Computed values

r2SCAN+U run on Ra2CuV2F12 (P1, #1) finished: electron mass (along a) = 41 m_e
r2SCAN meta-GGA run on Zr2Rh3Zn2 (C2/m, #12) finished: absorption of a small sphere in water (400 to 700 nm) = 13 μm²/μm³, absorption of a small sphere in water (700 to 1350 nm) = 5.0 μm²/μm³
r2SCAN meta-GGA run on MnAgAu2 (P4/mmm, #123) finished: states at Fermi level with spin-orbit coupling = 0.31 per eV per atom
r2SCAN meta-GGA run on Ti2MoNi (P4/mmm, #123) finished: permittivity at 633 nm (ε1) = 8.1, permittivity at 633 nm (ε2) = 34